Computed values

HfSnSe4 [P-3m1], -0.8% biaxial strain in the (0001) plane
functional: PBE+D3(BJ)
strain energy Es: 1.426 meV/atom
half-trace of the in-plane stress tensor (compression negative): -1.114 GPa

Ge5Si7 [P3m1], +2% uniaxial strain along [1-100]
functional: GFN1-xTB (tight binding)
strain energy Es: 3.169 meV/atom
uniaxial stress (+ tensile, − compressive): 2.179 GPa

MnCoNi6 [P4/mmm], -0.8% biaxial strain in the (001) plane
functional: PET-OMat-S (machine-learned potential)
strain energy Es: 1.050 meV/atom
half-trace of the in-plane stress tensor (compression negative): -1.936 GPa

Sr2SeSO2 [Cc], +3% biaxial strain in the (001) plane, other dimensions held
functional: PET-MAD-S 1.6+D3(BJ) (machine-learned potential)
strain energy Es: 16.64 meV/atom
half-trace of the in-plane stress tensor (compression negative): 3.894 GPa

SnGe6Si3 [Cm], +2.4% uniaxial strain along [100], other dimensions held
functional: PBEsol
strain energy Es: 5.927 meV/atom
uniaxial stress (+ tensile, − compressive): 3.373 GPa

Ta2W2Mo [Fmm2], -0.8% uniaxial strain along [001]
functional: MACE-MPA-0 (machine-learned potential)
strain energy Es: 0.862 meV/atom
uniaxial stress (+ tensile, − compressive): -2.054 GPa

Fe (iron) [I4/mmm], -1% biaxial strain in the (100) plane
functional: PET-OMat-S (machine-learned potential)
remark: doubtful
strain energy Es: 2.320 meV/atom
half-trace of the in-plane stress tensor (compression negative): -4.073 GPa

MgCdTe2 [I-42d], +1% uniaxial strain along [001]
functional: PBE
strain energy Es: 0.233 meV/atom
uniaxial stress (+ tensile, − compressive): 0.229 GPa

AgBiGe2P4 [I-4], +1% biaxial strain in the (001) plane
functional: SevenNet-0 (machine-learned potential)
strain energy Es: 0.918 meV/atom
half-trace of the in-plane stress tensor (compression negative): 0.622 GPa

Sr2MgB2O6 [C2/m], +1.5% biaxial strain in the (010) plane
functional: PBE
strain energy Es: 2.620 meV/atom
half-trace of the in-plane stress tensor (compression negative): 2.632 GPa

Zr4Co7Ge6 [Im-3m], +1% uniaxial strain along [110], other dimensions held
functional: PET-OMAD-S (machine-learned potential)
strain energy Es: 1.355 meV/atom
uniaxial stress (+ tensile, − compressive): 3.091 GPa

Ge3Si [P-6m2], +2% uniaxial strain along [0001], other dimensions held
functional: GFN1-xTB (tight binding)
strain energy Es: 3.932 meV/atom
uniaxial stress (+ tensile, − compressive): 2.587 GPa

MoP [P-6m2], -1% biaxial strain in the (0001) plane
functional: PET-MAD-S 1.6 (machine-learned potential)
strain energy Es: 3.057 meV/atom
half-trace of the in-plane stress tensor (compression negative): -3.429 GPa

MgInAlO4 [Imma], -1% uniaxial strain along [001]
functional: BLYP
strain energy Es: 0.513 meV/atom
uniaxial stress (+ tensile, − compressive): -1.309 GPa

TiCo2Al2 [I4/mmm], +2% biaxial strain in the (001) plane, other dimensions held
functional: PET-OMat-S (machine-learned potential)
strain energy Es: 8.757 meV/atom
half-trace of the in-plane stress tensor (compression negative): 5.062 GPa

Fe6PtPd5 [P4/mmm], -0.8% uniaxial strain along [100]
functional: PBE
remark: doubtful
strain energy Es: 0.737 meV/atom

In8P3As5 [Pm], +2% biaxial strain in the (001) plane, other dimensions held
functional: GFN1-xTB (tight binding)
strain energy Es: 8.596 meV/atom
half-trace of the in-plane stress tensor (compression negative): 2.403 GPa

Ba2ZrPbO6 [P4/mmm], -3% uniaxial strain along [001]
functional: PET-OMAD-S+D3(BJ) (machine-learned potential)
strain energy Es: 11.35 meV/atom
uniaxial stress (+ tensile, − compressive): -8.491 GPa

MnCoNi2 [Pmmm], -3.6% uniaxial strain along [100]
functional: MEAM (force field)
strain energy Es: 11.02 meV/atom
uniaxial stress (+ tensile, − compressive): -9.162 GPa

Al2GeSiO7 [Cm], -1.5% biaxial strain in the (001) plane
functional: rigid-ion Morse (force field)
strain energy Es: 5.350 meV/atom
half-trace of the in-plane stress tensor (compression negative): -5.689 GPa

La2O3 (lanthanum oxide) [P-3m1], -1.2% biaxial strain in the (10-10) plane
functional: LDA
strain energy Es: 2.200 meV/atom
half-trace of the in-plane stress tensor (compression negative): -1.762 GPa

Cs2HfCl6 [Fm-3m], +1.5% biaxial strain in the (110) plane
functional: PBEsol
strain energy Es: 0.639 meV/atom
half-trace of the in-plane stress tensor (compression negative): 0.307 GPa

PbSi5N8 [R-3m], +4.5% biaxial strain in the (0001) plane
functional: PBEsol
strain energy Es: 66.85 meV/atom
half-trace of the in-plane stress tensor (compression negative): 23.37 GPa

LaSO [Cmce], -0.75% uniaxial strain along [100]
functional: r²SCAN
strain energy Es: 0.393 meV/atom
uniaxial stress (+ tensile, − compressive): -0.852 GPa